| crystal | symmetry | method | remark | result |
|---|---|---|---|---|
| Ni4Cu4Ru | No. 139 | HSE06 | - | calculated band gap 0.00 eV |
| InSn3Ni4 | No. 8 | SevenNet-0 (machine-learned potential) | without LO-TO splitting | maximum zone-center phonon frequency (no LO-TO splitting) 208 cm^-1 |